1. amorphous SiO₂ with 4.1 OH/nm², band of the Hf-Cl stretch of Cl bonded to Hf (one mode per cell) at the reacting site before the step (O)2HfCl2* + H2O → (O)2HfCl(OH)* + HCl (earlier: HfCl4 binds at O-H and loses Cl as HCl, then the grafted group loses Cl as HCl to another O-H), supercell cross-section 1.5 nm²: rev-vdW-DF2 (remark: one small patch, and a learned potential made the glass) mean length of the bonds involved in the stretch 2.317 Å
2. DMAI adsorbed on bare Al(111), molecular adsorbate, areal density 0.91 nm⁻²: r²SCAN+rVV10 (remark: this method missed its lab check; counts from the monomer, though the vapour can be largely dimers) adsorption energy, negative when adsorption is favourable -1.60 eV